Q: What does DD-PBE0 on HSE06 geometries give for a missing silicon atom paired with a phosphorus atom occupying a silicon lattice site in 4H-silicon carbide (4H polytype, charge -1, spin 1, on the hexagonal site of Si and the quasi-cubic site of Si, about Cs symmetry, nucleus: C with 3 Si at 1.82 Å, 3.32 Å from the atom with the most spin)?
A: The ¹³C Fermi contact term a is 57.5 MHz, the b(¹³C) (where A∥ = a + 2b) is 18.9 MHz and the ∫(ρ↑ − ρ↓) dV over the atom's Voronoi cell is 0.433 electrons.

Task: estimate the HSE06 hybrid DFT result for a phosphorus atom occupying a silicon lattice site paired with a carbon atom occupying an oxygen lattice site in α-quartz silica [P3₂21, No. 154] (charge +1, spin 1, about C1 symmetry, nucleus: C with 1 P at 1.71 Å and 1 Si at 1.82 Å, part of the defect and with the most spin).
Answer: ¹³C Fermi contact term a 116 MHz, b(¹³C) (where A∥ = a + 2b) -37.7 MHz, ∫(ρ↑ − ρ↓) dV over the atom's Voronoi cell 1.675 electrons, spin-up minus spin-down s occupation in the atom's PAW sphere 0.062 electrons and net p-electron spin within the atom's projector augmented-wave sphere 0.817 electrons

Q: What does PBEsol on HSE06 geometries give for interstitial carbon paired with interstitial carbon in cubic diamond (carbon) (charge -1, spin 1/2, about C1 symmetry, nucleus: C with 4 C at 1.50 to 1.55 Å, 2.54 Å from the atom with the most spin)?
A: The ¹³C Fermi contact term a is 28.3 MHz, the b(¹³C) (where A∥ = a + 2b) is 2.24 MHz and the ∫(ρ↑ − ρ↓) dV over the atom's Voronoi cell is 0.022 electrons.

Q: What does DD-PBE0 on HSE06 geometries give for C on N's site next to a vacancy of O in Si2N2O [Cmc21] (charge 0, spin 1/2, about C1 symmetry, nucleus: C with 3 Si at 1.81 to 1.84 Å, part of the defect and with the most spin)?
A: The ¹³C Fermi contact term a is 59.6 MHz, the b(¹³C) (where A∥ = a + 2b) is 66.1 MHz and the ∫(ρ↑ − ρ↓) dV over the atom's Voronoi cell is 0.793 electrons.